DFT results

## La4Mn3I (space group Im-3m, #229)
DFT (PBE) results
E_f: 0.15 eV atom⁻¹

## Pd3Zn (space group I4/mmm, #139)
DFT (r2SCAN) results
E_f: -0.34 eV atom⁻¹

## Hf2TiVMo2 (space group P2221, #17)
DFT (PBE) results
E_f: -0.09 eV atom⁻¹

## C1b MnRhSb
r2SCAN+rVV10 results
E_f: -0.45 eV atom⁻¹

## Th2N2S (space group P-3m1)
r2SCAN+rVV10 results
E_f: -2.31 eV atom⁻¹

## Ni2ZnSi (space group Fm-3m, #225)
DFT (r2SCAN) results
E_f: -0.37 eV atom⁻¹

## Li2In2SnSi (space group I-42d, #122)
DFT (r2SCAN) results
E_f: -0.25 eV atom⁻¹

## BaAl3Ge3 (space group Pm-3n, #223)
DFT (r2SCAN) results
E_f: -0.28 eV atom⁻¹

## CsAgZnF5 (space group C2/c)
DFT (r2SCAN) results
E_f: -2.25 eV atom⁻¹

## RbNaV2O6 (space group P-1, #2)
DFT (r2SCAN) results
E_f: -2.49 eV atom⁻¹

## FrFeSn2O6 (space group P-1, #2)
DFT (r2SCAN) results
E_f: -1.75 eV atom⁻¹

## RbCuCd3S4 (space group R3m, #160)
DFT (r2SCAN) results
E_f: -0.81 eV atom⁻¹

## Mn8Al9Si7 (space group P4mm)
DFT (r2SCAN) results
E_f: -0.28 eV atom⁻¹

## HoClF2 (space group P42/mnm)
DFT (r2SCAN) results
E_f: -3.82 eV atom⁻¹

## β-SrCN2 (space group R-3m)
DFT (PBE) results
E_f: -0.84 eV atom⁻¹
measured: SrCN2 (phase not stated): formation enthalpy = -72.5 kcal/mol, or -0.786 eV/atom (298 K)

## K2Be2O3 (space group I213, #199)
DFT (r2SCAN) results
E_f: -2.23 eV atom⁻¹